First-principles data

Formula	Symmetry	Case	Functional	Remark	Result
amorphous Hf₂Si₂O₅N₂ with one added Ni atom	-	charge state 0, ground-state site in each structural model, averaged over models	r2SCAN	a learned potential made the glass	Bader effective charge of Ni, positive for electron loss 0.17 e; spin moment of the whole cell (N↑ − N↓) 0.0 Bohr magnetons
Ni atom occupying an Ta site in amorphous Ni₅₀Ta₅₀	-	sample mean, one value per site	r2SCAN	a learned potential made the glass	Bader effective charge of Ni, positive for electron loss -0.59 e; atomic volume of Ni from Bader analysis 13.6 Å^3; magnetic moment of Ni 0 Bohr magnetons; dNN of Ni 2.43 Å
bare NiSi (010) substrate (Pnma axes, b < a, c)	-	surface Ni atom (bonded to 4 Si, and to Cl of the adsorbate; 0.2 Å above the adsorbate-free surface's top heavy atom) beside intact adsorbed SiMe2Cl2, 0.89 nm⁻² coverage	r2SCAN on r2SCAN+rVV10 geometries	the thin slab distorts; the surface is metastable, as it has a lower form; at best metastable, as a reacted form is lower	net Bader charge of the nickel atom in the ground state -0.38 e; Bader charge on Ni in the core-hole state, including the charge of the hole 0.01 e
amorphous Al₂SiO₅ with one added Ni atom	-	charge state +2, ground-state site in each structural model, averaged over models	r2SCAN	a learned potential made the glass	Bader effective charge of Ni, positive for electron loss 1.31 e; spin moment of the whole cell (N↑ − N↓) 2 Bohr magnetons
excess Ni atom dissolved in fluorosilicate glass (SiOF) at 7% F	-	charge state 0, ground-state site in each structural model, averaged over models	r2SCAN	the glass is a bond-switching model	Bader effective charge of Ni, positive for electron loss 0.15 e; spin moment of the whole cell (N↑ − N↓) 0.0 Bohr magnetons
an extra Ni atom in amorphous La2Si2O7	-	charge -1, mean over cells' lowest sites	r2SCAN	a learned potential made the glass	Bader effective charge of Ni, positive for electron loss 0.21 e; spin moment of the whole cell (N↑ − N↓) 1 Bohr magnetons
tetragonal Ti₂CN	I4₁/amd, #141	Ni_Ti defect, ordered phase of the alloy	r2SCAN	-	QTAIM atomic charge q(Ni) 0.93 e; local magnetic moment on Ni 1.33 Bohr magnetons; relaxation volume -0.7 Å^3; shortest Ni-C interatomic distance 2.09 Å; shortest Ni-N interatomic distance 2.19 Å
an extra Ni atom in amorphous Ta2O5	-	charge +3, mean over cells' lowest sites	r2SCAN	a learned potential made the glass	Bader effective charge of Ni, positive for electron loss 1.47 e; spin moment of the whole cell (N↑ − N↓) 1 Bohr magnetons